[DFT (PBEsol)] Mo4GaSe4S4 (space group Cm) (remark: doubtful): D(E) averaged from about 0.4 eV below to about 0.4 eV above E_F = 0.331 states/eV per atom, spin polarisation near the Fermi level = -17.10 %
[RPBE] MgCo6Ge6 (space group P6/mmm, no. 191), (0001) biaxial strain, ε = +3%: D(E) averaged from about 0.4 eV below to about 0.4 eV above E_F = 0.561 states/eV per atom
[DFT (LDA)] Ti3Mo3CN5 (space group P3m1, no. 156): D(E) averaged from about 0.4 eV below to about 0.4 eV above E_F = 0.495 states/eV per atom
[DFT (PBEsol)] Ca2OsO4 (space group Cmce, no. 64): D(E) averaged from about 0.4 eV below to about 0.4 eV above E_F = 0.416 states/eV per atom, spin polarisation near the Fermi level = -5.66 %, maximum site-projected spin moment = 0.345 μ_B
[PW91] ZrAlFe4 (space group Pmma, no. 51), spin polarization neglected: D(E) averaged from about 0.4 eV below to about 0.4 eV above E_F = 1.558 states/eV per atom
[PBE+D3(BJ)] Nb2Mo2S3Se5 (space group P3m1, no. 156) (remark: doubtful): D(E) averaged from about 0.4 eV below to about 0.4 eV above E_F = 0.376 states/eV per atom
[DFT (PBE)] CoNi3Si8 (space group Pmmm, no. 47), ε_biax = +2% in the (001) plane, all other strains zero: D(E) averaged from about 0.4 eV below to about 0.4 eV above E_F = 0.236 states/eV per atom, E(ε) − E(0) = 11.07 meV per atom, avg. in-plane stress (+ = tension) = 6.429 GPa
[DFT (PBE)] Co3Ni2Si10 (space group C2/m, no. 12), +2% axial strain in the [010] direction: D(E) averaged from about 0.4 eV below to about 0.4 eV above E_F = 0.228 states/eV per atom, E(ε) − E(0) = 3.232 meV per atom, uniaxial stress (tension positive) = 4.080 GPa
[rSCAN] Ti7NiSi8 (space group Pm, no. 6): D(E) averaged from about 0.4 eV below to about 0.4 eV above E_F = 0.550 states/eV per atom
[DFT (r2SCAN)] PbSiGe2 (space group P3m1, no. 156): D(E) averaged from about 0.4 eV below to about 0.4 eV above E_F = 0.145 states/eV per atom
[r2SCAN+rVV10] SnCuS2 (space group P4mm, no. 99), at 2 GPa: D(E) averaged from about 0.4 eV below to about 0.4 eV above E_F = 0.328 states/eV per atom
[DFT (PBE)] TiIrO4 (space group P2_1/c, no. 14): D(E) averaged from about 0.4 eV below to about 0.4 eV above E_F = 0.388 states/eV per atom
[vdW-DF2] pyrite-type gold diantimonide: D(E) averaged from about 0.4 eV below to about 0.4 eV above E_F = 0.522 states/eV per atom
[rVV10] CdSn5Se6 (space group Cmm2, no. 35): D(E) averaged from about 0.4 eV below to about 0.4 eV above E_F = 0.179 states/eV per atom
[DFT (PBE)] HfZr2N3 (space group C2/m), C2/m order with 50% unlike pairs: D(E) averaged from about 0.4 eV below to about 0.4 eV above E_F = 0.299 states/eV per atom
[DFT (r2SCAN)] ZrGeSi (space group P2), at 8 GPa: D(E) averaged from about 0.4 eV below to about 0.4 eV above E_F = 0.309 states/eV per atom